bare copper(111), reaction [C4H9S]* + Ru(EtCp)(NC4H4) → EtCp* + [C4H9S]Ru(NC4H4) (Ru(EtCp)(NC4H4) = (ethylcyclopentadienyl)(pyrrolyl)ruthenium) at a full inhibitor layer of butanethiol (bound by BuSH → C4H9S* + ½ H2; 6.1 per nm²), less one molecule per cell,, 1.48 nm² cell by optB88-vdW//r²SCAN+rVV10 (remark: not checked against measurements; an inhibitor lifts off the surface, over an unknown barrier; an unconfirmed saddle; includes a rearrangement of the surface; the top may be a constrained point on the way into the layer) -> ΔE‡ relative to the separated reactants 1.66 eV, activation barrier relative to the adsorbed state 2.52 eV
Ru(0001), with a quarter layer of O in hcp hollows (2×2), reaction [C4H9S]* + Ru(EtCp)2 → EtCp* + [C4H9S]Ru(EtCp) (Ru(EtCp)2 = bis(ethylcyclopentadienyl)ruthenium) at a full inhibitor layer of butanethiol (bound by BuSH → C4H9S* + ½ H2; 5.7 per nm²), 1.76 nm² cell by optB88-vdW//r²SCAN+rVV10 (remark: not checked against measurements; a surface atom is drawn up, over an unknown barrier; from a constrained structure, not a true saddle) -> ΔE‡ relative to the separated reactants 6.93 eV, activation barrier relative to the adsorbed state 7.58 eV
bare W(110), reaction MoF6 → MoF5* + F* at a full inhibitor layer of ethanol (bound by EtOH → C2H5O* + ½ H2; 6.7 per nm²), less one molecule per cell,, 1.48 nm² cell by rev-vdW-DF2//r²SCAN+rVV10 (remark: not checked against measurements; from a constrained structure, not a true saddle; the inhibitors move aside, over an unknown barrier; the reference layer relaxed to a lower form; the top may be a constrained point on the way into the layer) -> ΔE‡ relative to the separated reactants -0.45 eV, E<sub>TS</sub>(inhibited) − E<sub>TS</sub>(uninhibited), each at its best site 2.16 eV
OH-terminated monoclinic HfO<sub>2</sub>(-111) (2.3 terminal and 2.3 bridging OH nm⁻²), reaction [C6H5N]H* + Hf(NMe2)4 → [C6H5N]Hf(NMe2)3* + HNMe2 (Hf(NMe2)4 = tetrakis(dimethylamido)hafnium) at a full inhibitor layer of aniline (bound by aniline + OH* → C6H6N* + H2O; 4.6 per nm²), less one molecule per cell,, 1.31 nm² cell by ωB97M-V//r²SCAN+rVV10 (remark: not checked against measurements; from a constrained structure, not a true saddle) -> ΔE‡ relative to the separated reactants 3.09 eV, activation barrier relative to the adsorbed state 3.96 eV
bare TiN(100), reaction Ru(EtCp)(NC4H4) → C11H12NRu* + H* (by C-H scission, on the surface's metal atoms; Ru(EtCp)(NC4H4) = (ethylcyclopentadienyl)(pyrrolyl)ruthenium) at a full inhibitor layer of acetic acid (bound by AcOH → C2H3O2* + ½ H2; 5.6 per nm²), 1.78 nm² cell by optB88-vdW//r²SCAN+rVV10 (remark: not checked against measurements; from a constrained structure, not a true saddle; its electronic state is in doubt) -> ΔE‡ relative to the separated reactants 3.71 eV, activation barrier relative to the adsorbed state 4.44 eV, E<sub>TS</sub>(inhibited) − E<sub>TS</sub>(uninhibited), each at its best site 4.29 eV
a-SiO<sub>2</sub> with an OH site density of 4.1 sites/nm², reaction O-H* + NiCp2 → O-Ni(C5H5)* + CpH (NiCp2 = bis(cyclopentadienyl)nickel) at a full inhibitor layer of (dimethylamino)trimethylsilane (bound by SiMe3(NMe2) + H* → SiC3H9* + C2H7N; 2.8 per nm²), 1.45 nm² cell by r²SCAN+rVV10 (remark: not checked against measurements; one patch of a glass that a learned potential made; the slab has a lower form) -> ΔE‡ relative to the separated reactants 2.22 eV, activation barrier relative to the adsorbed state 2.77 eV, E<sub>TS</sub>(inhibited) − E<sub>TS</sub>(uninhibited), each at its best site 2.01 eV, reaction energy to the adsorbed products, relative to the separated reactants 1.34 eV, energy of the separated products relative to the separated reactants 1.16 eV